Formula & Symmetry & Case & Functional & Remark & Result \\
\hline
aqueous cleavage of the Ti-N bond of Ti(OH)3-NHTi(OH)3 (a cluster model of the oxidised surface of a nitride of Ti) by oxalic acid & - & 3 added explicit waters, c(etchant) = 1 mol/L, via initial addition of the new group to the metal & LC-ωPBE-D3(BJ)/SMD//B3LYP-D4 & this method missed its lab check; includes the metal's uptake of water; the metal may hold too few waters; forms with a further bridge, which can be much lower, were left out & Gibbs free energy of the reactant complex relative to the separated reactants at 25 °C 0.1 kJ/mol; Gibbs energy of activation for TS1 measured from the separated reactants (Ti-O formation and H transfer, 25 °C) 4.2 kJ/mol; Gibbs free energy at 25 °C of intermediate Int1 (after the metal binds a new ligand other than water, before bond cleavage) referenced to the infinitely separated reactants -25.8 kJ/mol; ΔG‡(TS2) with respect to the separated reactants for Ti–O bond formation at 25 °C -9.8 kJ/mol; relative free energy of the bond-intact second intermediate bearing a new non-aqua ligand on the metal (25 °C, sum of isolated reactants set to zero) -84.3 kJ/mol; ΔG_PC relative to isolated reactants (T = 25 °C) -126.0 kJ/mol \\
wurtzite beryllia & P6₃mc & In_{Be}, charge state +1, free-carrier scattering neglected, defect concentration 1 × 10²⁰ cm⁻³, directionally averaged & r2SCAN + T-matrix and Boltzmann transport & this method missed its lab check on dopants that give free carriers & lattice thermal conductivity at 300 K with defect scattering from the mass difference only 184 W m⁻¹ K⁻¹ \\
single silicon atom adsorbed on the Pd/Si-terminated (101̄0) face of Pd₂Si in the Fe₂P structure & - & without reconstruction, thermodynamically most stable termination & PBEsol + transition-state theory with r2SCAN vibrations & the same calculation in r2SCAN missed its lab check on pure metals' adatoms; the vibrations may not be converged with the k-points; the crystal distorts easily, so it may depend on the cell; may be far off, as the crystal is nearly unstable & lg D_defect (D in cm²/s, 300 °C, ⊥ [001]) -8.8; log10 [δ_sD_s (cm³/s)] across [001], 100 °C, stoichiometric compound -32.6; log10 [δ_sD_s (cm³/s)] across [001], 300 °C, stoichiometric compound -24.6; log10 [δ_sD_s (cm³/s)] across [001], 400 °C, stoichiometric compound -22.4 \\
CH₃OH(ads) → CH₂OH(ads) + H(ads) on Rh(111) at a CH₂CHCH₂ precoverage of 3.0 nm⁻² & - & periodic surface cell of 1.01 square nanometres & rev-vdW-DF2 & - & d(C–H) at the transition state for the bond being cleaved 1.45 angstrom; imaginary frequency of the transition state (magnitude, rigid slab) 918 cm-1; q_ads(TS), net Bader charge -0.07 e; zero-point vibrational energy correction to the forward reaction barrier -0.14 eV \\
Σ35 (513)[11-2] symmetric tilt grain boundary in bcc W & - & - & GGA-PBEsol & not checked against measurements & work of separation 5.15 J/m² \\
silicon-I & - & Ga_{Si} & HSE & a further charge may be stable; not checked against measurements & most positive stable charge state 0.00 e; lowest stable charge state -1 e \\
interstitially incorporated Au in amorphous As₂Se₃ & - & averaged over cells with only the lowest-energy site of each counted & PBEsol on r2SCAN geometries & not checked against measurements; a learned potential made the glass; the guest binds to a flaw of the glass in some cells & trap level E_t − E_v (+/−) 0.59 eV \\
gas-phase reaction TaF5 + SiH4 → TaHF4 + SiH3F & - & - & transition-state theory on r2SCAN-D4//PBE0-D3(BJ) & not checked against measurements & log10 k_eff (s⁻¹) per molecule at 100 Pa co-reactant pressure and 200 °C -4.8; log10 k_eff (s⁻¹) per molecule at 100 Pa co-reactant pressure and 300 °C -3.4; log10 k_eff (s⁻¹) per molecule at 100 Pa co-reactant pressure and 400 °C -2.4 \\
non-crystalline HfO₂ with 6.7 F atoms per square nanometre & - & reaction HfCl3* + F* → Hf vacancy + HfFCl3(g) at a top Hf atom (originally bonded to 5 F and 1 O), in-plane supercell area: 1.19 nm2 & r2SCAN+rVV10 & not checked against measurements; a state may be metastable; one patch of a glass that a learned potential made; the surface is metastable, as it has a lower form & E_des of the etch product 4.11 eV \\
a free-standing (001) film of 3 cation layers cut from monoclinic (P21/c) ZrO2 & - & bare & r2SCAN+rVV10 & not checked against measurements; it may have no barrier to the lower form; only metastable & in-plane surface stress τ in the direction of the 5.13 Å cell vector (positive in tension) 2.04 N/m; diagonal component of the surface stress tensor perpendicular to the 5.13 Å lattice vector (tension taken as positive) 2.00 N/m; absolute shear surface stress along the 5.13 Å lattice vector 3.71 N/m \\
YNiC2 & Amm2 & r2SCAN structure, axes a < b < c & r2SCAN + spin-orbit coupling + Boltzmann transport with a constant mean free path & the same calculation in r2SCAN missed its lab check; the lattice has imaginary phonons at 295 K in one or more functionals; so anisotropic that a polycrystal's value can lie far from the mean & effective carrier density derived from the magnitude of the averaged Hall coefficient at 295 K 1.26 ×10²² cm⁻³; Hall mobility at 295 K normalized to a 1 nm mean free path 2.35 cm²/Vs \\
an intermediate of the gas-phase ligand exchange MoI4 + Al(CH3)2Cl → MoClI3 + Al(CH3)2I & - & triplet, with both the old and the new bonds & PBE0-D3(BJ)//ωB97X-D3(BJ) & not checked against measurements & enthalpy minus the summed enthalpies of the isolated reactants, all at 298 K -67.4 kJ/mol \\
4H-SiC & P63mc & B on Si's site next to interstitial H, in its lowest form at each charge & r²SCAN & not checked against measurements & P_min (q = 0), lowest principal value of the elastic dipole tensor P_ij (P > 0 for expansion) -8.0 eV; intermediate eigenvalue of the elastic dipole tensor in charge state 0 (positive for lattice expansion) -8.0 eV; largest eigenvalue of the defect force-dipole tensor at charge 0 (positive when the defect expands the lattice) 10.0 eV \\
Y:ZrO₂, tetragonal P42/nmc, 6.25% cation-site substitution with 1.56% compensating and 3.12% additional uncompensated O-site vacancies & - & stress-free, Zr₃₀Y₂O₆₁ SQS supercell, one configuration & LDA & the same calculation in r2SCAN+rVV10 missed its lab check & ε_r^S (static, mean) 36.5; smallest principal component of the clamped static dielectric tensor 24.4; second-largest principal static permittivity at constant strain 38.1; largest principal static dielectric constant at fixed strain 47.1 \\
reaction RuCp2* + O* → Ru(cyclo[CCHCHCHCH])(Cp)* + OH* on Ru(0001) precovered with 5.0 O per nm² & - & periodic surface cell of 1.59 square nanometres & harmonic transition-state theory on RPBE//rev-vdW-DF2 & only an estimate, as no saddle converged; may be too fast, as any rise to the separated fragments isn't counted & log10 of the forward rate constant in site⁻¹ s⁻¹ at 200 °C and unit coverages 1.4; log10 of the forward rate constant in site⁻¹ s⁻¹ at 300 °C and unit coverages 3.4; log10 of the forward rate constant in site⁻¹ s⁻¹ at 400 °C and unit coverages 4.7 \\
amorphous-phase Al₂O₃ & - & one Ar atom, one amorphous cell, at its Al5O5 ring bottleneck, nearest atom 1.87 Å from the center in the gas-free matrix, minimum penetrant–matrix distance Ar–O 2.41 Å & PBE0-D3(BJ) on r2SCAN+rVV10 geometries & not checked against measurements; a learned potential made the glass; bonds of the glass change & permeation barrier (highest point on the lowest-barrier path through the glass, relative to the free gas) 5.01 eV; activation energy for diffusion, from the most stable site to the top of the easiest path through the glass 4.24 eV \\
a-InGaZnO (In:Ga:Zn = 1:4:1) & - & O atom (neighbours Ga at 1.82 Å (which has 5 O), Ga at 2.05 Å (4 O), In at 2.21 Å (4 O); 2.05 Å from the defect) at an O vacancy holding one H (charge -1; as H on metal; the missing O was bonded to 3 Ga; nearest metals Ga at 1.8 Å, Ga at 2.0 Å, Ga at 2.3 Å, In at 2.8 Å and Ga at 2.9 Å) & r²SCAN & not checked against measurements; a learned potential made the glass; metals trap two of the electrons, and in HSE06 such forms are almost never as stable as charge +1; includes a lasting rearrangement of the glass; without the cell's charged background, about 0.2 eV higher per unit of positive charge; with the core hole its sign may differ & O 1s XPS binding energy shift (initial-state approximation) referenced to the mean of all O sites in the defect-free film 0.24 eV; initial-state ΔBE(O 1s) vs. the same atom without the defect 0.73 eV \\
the reaction CH3OH* → CH3O* + H* on Al/Ni-terminated NiAl(110) & - & - & rev-vdW-DF2 & not checked against measurements & Δ_rE for separately adsorbed species -0.56 eV \\
reduced-density amorphous InGaZnO₄ (ρ = 4.75 g cm⁻³) & - & Ga atom (bonded to 4 O; 3.56 Å from the defect) at interstitial H (charge +1; as a hydroxyl; nearest metals In at 2.6 Å, In at 2.6 Å, In at 3.0 Å, Ga at 3.0 Å and Zn at 3.3 Å) & r²SCAN & such values missed their lab check; a learned potential made the glass; the sign means little, as η is near 1 & C_Q (e²qQ/h) of ⁷¹Ga 15.2 MHz; asymmetry η_Q of the quadrupole coupling tensor 0.98 \\
amorphous SiO2 with 4.1 OH per nm² & - & reaction O-[C4H12NSi]* + TiCl4 → O-TiCl3* + [C4H12NSi]Cl at a full inhibitor layer of bis(dimethylamino)dimethylsilane (bound by SiMe2(NMe2)2 + H* → SiC4H12N* + C2H7N; 2.1 per nm²), 1.45 nm² cell, gas at 10 Pa & transition-state theory on r2SCAN+rVV10 & not checked against measurements; one patch of a glass that a learned potential made; the slab has a lower form; with estimated vibrations & log10 of the pre-exponential factor for the reaction from the adsorbed state in s⁻¹ at 250 °C 13.1; log10 of the rate constant from the adsorbed state in s⁻¹ at 250 °C -3.4 \\
isolated neutral Li–Cu atom pair & - & lowest electronic state found, relative to the separated-atom limit & scalar-relativistic ωB97M-V & not checked against measurements & pair potential V(r) at r = 0.3 Å 728.6 eV; pair potential V(r) at r = 0.35 Å 493.5 eV; pair potential V(r) at r = 0.4 Å 348.6 eV; pair potential V(r) at r = 0.45 Å 254.7 eV; pair potential V(r) at r = 0.5 Å 190.6 eV; pair potential V(r) at r = 0.6 Å 110.0 eV \\
rutile TiO2 with 1 B for Ti and 1 Ta for Ti in 8 formula units & - & lowest arrangement found, stress-free, space group P1 & r2SCAN+rVV10 & not checked against measurements & largest O displacement magnitude u_max from ideal positions 0.27 angstrom \\
amorphous gallium zinc oxide (1:2 Ga:Zn) with one O replaced by N & - & for E_F at the conduction band minimum and ½N₂ and ½O₂ reservoirs, at the oxygen site formerly bound to gallium at 1.83 and 1.85 Å and zinc at 1.99 Å & HISS & a learned potential made the glass; not checked against measurements, and a related check on crystals missed; one site in one model & E^f (q = +1) 6.95 eV; E^f (q = -1) 2.97 eV \\
lone lithium (Li) atom on free-standing pristine monolayer h-BN, lattice stretched 2% in both in-plane directions & - & where the atom settles on the sheet & r2SCAN+rVV10 & this method missed its lab check & perpendicular distance from the mid-plane of the sheet 2.48 angstrom \\